Formula; Space group; System; Functional; Remark; Formation enthalpy [eV per atom]
IrCuC4; Cmmm, #65; -; vdW-DF; -; 1.95
Ta3WSi2C6; P3m1, #156; -; LDA; doubtful: it includes the strain energy of another functional's geometry; 0.19
Pb3ZnSe2Te2; R-3m, #166; -; SevenNet-0 (machine-learned potential); -; -0.41
KLi2Ag3O6; C2/m, #12; -; PBEsol; -; -0.74
Ba2AgMg4Al3; P-4m2, #115; -; PET-OMat-S (machine-learned potential); -; -0.09
IrRhPb4; P4/mmm, #123; -; RPA@r2SCAN; -; 0.03
LaHBrI; P-3m1, #164; -; r2SCAN+D3(BJ); -; -1.85
C4H5BrClN3; P-1, #2; -; optB86b-vdW; doubtful: it includes the strain energy of another functional's geometry; -0.20
PtSnSe3; P-1, #2; P-1 ordering; MACE-MPA-0 (machine-learned potential); doubtful: it includes the strain energy of another functional's geometry; -0.31
Rb4HfSe4; I-42m, #121; -; HSE06; -; -1.37
Mo3PtS7Te; Pm, #6; -; HSE06+D3(BJ); doubtful: it includes the strain energy of another functional's geometry; -0.65
C2H4N2S2; P2_1/c, #14; -; r2SCAN; doubtful: it includes the strain energy of another functional's geometry; 0.01
fergusonite LuNbO4; -; -; WC; doubtful: it includes the strain energy of another functional's geometry; -3.37
SrMg2O3; Immm, #71; -; RPA@r2SCAN; -; -2.99
Mg3Nb2S8; C2/m, #12; -; r2SCAN-L; doubtful: it includes the strain energy of another functional's geometry; -1.19
UPtGe; P-62m; -; r2SCAN; doubtful; -0.73
Nb5CuAl4; P4/mmm; -; SevenNet-l3i5 (machine-learned potential); -; -0.27
Ba4ZnAg2Al; C2, #5; -; PBEsol; -; -0.18
C8H4I2O2; C2/c, #15; -; LDA; -; -0.12
Nb3Hf2Ta3C8; P2/m, #10; -; PBEsol; -; -0.76
SrCuGe; P6_3/mmc, #194; -; PET-OMAD-S (machine-learned potential); -; -0.43
Pd7Co; I4/mmm, #139; -; MACE-MPA-0 (machine-learned potential); not the ground state; 0.03
WAu4; R-3m, #166; -; PET-OMat-S (machine-learned potential); -; 0.16
BaRhO6I; P312, #149; -; vdW-DF; -; -1.16